DFT results

[transition-state theory on r²SCAN+rVV10 (no better than guessing on published processes)] bare Mo(110) versus AlN(0001), with NH₂ on three in four of the top Al atoms and NH₃ on the rest, initial uptake of MoCl5 after the inhibitor bis(dimethylamino)dimethylsilane (100 Pa; a layer with a one-molecule gap in each cell wherever it stays), precursor at 10 Pa (remark: this method missed its lab check on sticking probabilities; first steps on ideal surfaces, not a film's selectivity; this approach missed its lab check on selectivity; uptake on AlN may be too low; uptake on Mo(110) is rough): log10[uptake rate on Mo(110) / uptake rate on AlN] at 250 °C = 3.2, log10[uptake rate on Mo(110) / uptake rate on AlN] at 400 °C = 3.6, log10[uptake rate on Mo(110) / uptake rate on AlN] at 550 °C = 3.8